{"compound": "Si(100)-p(2×2) (clean, buckled dimers)", "system": "surface Si atom (bonded to 3 Si, and to N of the adsorbate; 0.2 Å below the adsorbate-free surface's top heavy atom) beside intact adsorbed SiH3(NEt2), coverage 0.85 × 10¹⁴ cm⁻²", "method": "r2SCAN ΔSCF on r2SCAN+rVV10 geometries", "remark": "its lab check passed, but had no case like this; at best metastable, as a reacted form is lower", "binding energy E_b of the silicon 2p3/2 level with respect to the vacuum level of the surface without adsorbates (calibrated to one measured line) [eV]": 105.01, "Si 2p3/2 binding energy shift relative to the substrate peak [eV]": 0.76, "Si 2p3/2 XPS shift due to initial-state effects, measured from the substrate's own peak [eV]": 0.67, "Si 2p3/2 final-state shift vs. the substrate line [eV]": 0.09}
{"compound": "monoclinic (P21/c) ZrO2 with Yb on 6.25% of the cation sites and compensating vacancies on 1.56% of the O sites", "system": "stress-free, one quasi-random Zr30Yb2O63 cell", "method": "HSE", "remark": "not checked against measurements; 4f levels left out", "theoretical E_gap (counting any defect levels) [eV]": 5.08}
{"compound": "O on Se's site in free-standing monolayer 1T-SnSe2", "method": "r2SCAN+rVV10 with spin–orbit coupling", "remark": "such values missed their lab check", "(0/+2) CTL above the VBM [eV]": -0.54, "(0/+2) CTL below the CBM [eV]": 1.62, "(+2/0) charge transition level relative to the vacuum level [eV]": -6.84}
{"compound": "gaseous AlH2Br", "system": "name: bromodihydridoaluminium", "method": "binary-encounter-Bethe (BEB) theory on Hartree-Fock orbitals with an ωB97M-V threshold", "remark": "not checked against measurements", "electron-impact total ionization cross section (TICS) at 12 eV [Å²]": 0.250, "electron-impact total ionization cross section (TICS) at 15 eV [Å²]": 1.59, "electron-impact total ionization cross section (TICS) at 20 eV [Å²]": 3.83, "electron-impact total ionization cross section (TICS) at 30 eV [Å²]": 6.36, "electron-impact total ionization cross section (TICS) at 50 eV [Å²]": 7.85, "electron-impact total ionization cross section (TICS) at 70 eV [Å²]": 7.82}
{"compound": "wurtzite Al0.67Sc0.33N(0001) capacitor with short-circuited Al(111) electrodes", "system": "8 cation planes thick, ordered alloy with zigzag chains of the rarer cation, fcc Al strained to fit the film, abrupt single-domain model, with 1/3 N removed and 1/3 O added for each outermost cation at its top interface", "method": "TASK on r2SCAN+rVV10 geometries", "remark": "not checked against measurements; an electrode reconstructed", "change in mean electron barrier of both interfaces on polarization reversal (P_up − P_down) [eV]": -0.35}
{"compound": "bare amorphous InGaZnO4", "system": "surface Zn atom (bonded to 2 O, and to C of the adsorbate; 2.9 Å below the adsorbate-free surface's top heavy atom) beside intact adsorbed hexafluorobutadiene, coverage 0.86 per nm²", "method": "PBEsol ΔSCF on r2SCAN+rVV10 geometries", "remark": "its lab check passed, but had no case like this; one small patch, and a learned potential made the glass; a bond of the surface opens", "Zn 2p3/2 binding energy shift relative to the substrate peak [eV]": 0.45}
{"compound": "dissociation of adsorbed SiHF3 into SiF3* and H* on Si-terminated Mo5Si3(110)", "method": "optB88-vdW//rev-vdW-DF2", "remark": "not checked against measurements", "reaction energy for separately adsorbed reactants and products [eV]": -1.01}
{"compound": "Si at the coincidence interface of W(001) with TiN(001)", "system": "substituting on the most compressed W site, one solute atom per 0.80 nm², matched at 8:9 surface cells, rotated by 45°, TiN strained by -0.2% and -0.2%", "method": "r²SCAN", "remark": "not checked against measurements; an idealized interface, with no sites tried inside the TiN", "segregation energy relative to a substitutional site in bulk W (negative = favorable segregation) [eV]": -1.73}
{"compound": "the reaction AlH(CH3)2F* → AlH(CH3)2* + F* on Al-terminated Al3Ti(110)", "method": "harmonic transition-state theory on r2SCAN+rVV10//rev-vdW-DF2", "remark": "the same calculation in rev-vdW-DF2 missed its lab check on barriers", "log10 of the forward rate constant in s⁻¹ at 200 °C": 8.2, "log10 of the forward rate constant in s⁻¹ at 300 °C": 8.9, "log10 of the forward rate constant in s⁻¹ at 400 °C": 9.4, "base-10 logarithm of the per-site reverse rate constant in s⁻¹ at 300 °C and unit coverages": 11.8}
{"compound": "amorphous Si3N4 with 4.3 NH2 and 4.3 NH per nm²", "system": "Si2H6 adsorbed, 1.16 nm² cell", "method": "transition-state theory on rev-vdW-DF2//r2SCAN+rVV10", "remark": "not checked against measurements; one patch of a glass that a learned potential made; the slab has a lower form", "Arrhenius activation energy E_a,des for desorption of the intact molecule, T = 250 °C [eV]": 0.34, "log10 of the rate constant for non-dissociative desorption in s⁻¹ at 150 °C": 11.8, "log10 of the rate constant for non-dissociative desorption in s⁻¹ at 250 °C": 12.6, "log10 of the rate constant for non-dissociative desorption in s⁻¹ at 350 °C": 13.1}
{"compound": "the reaction CH2CO* → CH2C* + O* on Ir(111)", "method": "optB88-vdW//rev-vdW-DF2", "remark": "not checked against measurements", "reaction energy for separately adsorbed reactants and products [eV]": -0.20}
{"compound": "OH-terminated amorphous Al2O3 (7.2 OH nm⁻²)", "system": "O atom (in C2F3O2; bonded to C; accepting 2 H bonds from O) of reacted CF3COOH (split into C2F3O2 (on Al) and H (on O)), coverage 0.90 × 10¹⁴ cm⁻²", "method": "HSE06 ΔSCF on r2SCAN+rVV10 geometries", "remark": "its lab check passed, but had no case like this; one small patch, and a learned potential made the glass; the surface is metastable, as it has a lower form; other products may be lower", "binding energy E_b of the oxygen 1s level with respect to the vacuum level of the surface without adsorbates (calibrated to one measured line) [eV]": 537.78, "O 1s binding energy shift relative to the substrate peak [eV]": 1.79}